First-principles data

Ba₃ScBi₂O₉ (P3̄m1, trigonal), Bi-site Sb (Sb_{Bi}), 1 of 4 replaced; MS0; density of states within about 0.4 eV of the Fermi energy 0.111 states/eV per atom